Simulation summary

DFT-r2SCAN predicts that Ni$_6$RhGa (No. 12) has a theoretical band gap of 0.00 eV.